Crystal; Space group; Case; observed; Functional; Remark; Result
Cr5FeSe3Te3; P3m1; -1.5% biaxial strain in the (0001) plane, other dimensions held; -; DFT-PBE; -; theoretical VBM–CBM gap 0.0 eV
tetragonal Pb3SnTi2O9; P4mm; -; -; LAK; -; theoretical minimum direct band gap 3.050 eV
orthorhombic HfSnO4; Pmn21; external pressure of 20 GPa; -; revTPSS; -; atomic volume 11 Å³ per atom
LiLaZrTiO6; P2/m; -; -; DFT-PBE; -; minimum optical phonon frequency ω_min at the Γ point (imaginary modes negative) -259.7 cm^-1
orthorhombic Co9Pd; Amm2; -; -; DFT-PBE; -; "D(E) averaged from about 0.2 eV below to about 0.2 eV above E_F 0.870 states/eV per atom; spin polarisation in the vicinity of the Fermi level -65.32 %; largest local magnetic moment (spin contribution) 1.782 Bohr magnetons"
rhombohedral HgZnSSe; R3m; -; -; Stillinger-Weber (force field); -; atomic volume 24 Å³ per atom
orthorhombic Cs2Pb2ClBr5; Fmm2; -; -; DFT-r2SCAN; -; directionally averaged hole effective mass (harmonic mean) 0.247 m_0
TaOS; Cmmm; -; -; DFT-r2SCAN; -; atomic volume 15 Å³ per atom
trigonal Li3LaBi2; P-3m1; -; -; r2SCAN0; -; theoretical VBM–CBM gap 1.1 eV
orthorhombic HfWO5; Pmn21; -; -; DFT-PBEsol; -; atomic volume 14 Å³ per atom
Mo2S3Te; P3m1; -; -; DFT (LDA); doubtful: it includes the strain energy of another functional's geometry; ΔH_f -0.9 eV atom⁻¹
MoReS2Te2; P-6m2; -; -; PBE+D3(BJ); -; "lattice parameter along the a axis 3.367 Å; cell length c 12.61 Å; ρ 8.066 g cm⁻³; mean nearest-neighbour distance 2.549 Å"
tetragonal BaSnNb2O6; P4/mmm; under biaxial strain of -1% in the (001) plane; -; DFT-PBEsol; -; perpendicular strain ε_⊥ along the (001) normal 0.606 %
PtNi4CuAl6; Pm; +1.5% uniaxial strain along [010], other dimensions held; -; DFT-PBE; -; D(E) averaged from about 0.4 eV below to about 0.4 eV above E_F 0.334 states/eV per atom
monoclinic In5NP3As; Cc; ordered Cc structure with 47% unlike-atom pairs; -; DFT-PBEsol; doubtful: it includes the strain energy of another functional's geometry; ΔH_f -0.1 eV atom⁻¹
Li; Im-3m; -; band gap = 0 eV (bcc, a metal, no gap); rVV10; -; theoretical VBM–CBM gap 0.0 eV